First-principles data

When an In atom (bonded to 5 O; 3.86 Å from the defect) at an O vacancy holding two H (charge 0; as two H on metals; the missing O was bonded to 2 In and 1 Ga; nearest metals In at 1.8 Å, Ga at 2.0 Å, In at 2.9 Å, Zn at 3.1 Å and In at 3.3 Å) in amorphous In-Ga-Zn-O (In:Ga:Zn = 3:1:1) is calculated with HSE06 on r2SCAN geometries (remark: such values missed their lab check, which had only other elements; a learned potential made the glass; includes a lasting rearrangement of the glass), the indium-115 quadrupolar coupling C_Q is 326 MHz.